Simulation summary

## LaYIn$_6$ intermetallic (P4/mmm), (111)-oriented surface
r2SCAN results
surface energy γ: 0.84 J m⁻²

## CuCo2O4 (I41/amd)
r2SCAN+U results
calculated VBM–CBM gap: 0.29 eV
experimental value: CuCo2O4 (spinel, Fd-3m): optical gap 1.38 eV (powder, direct transition, 32 nm crystallites, diffuse reflectance)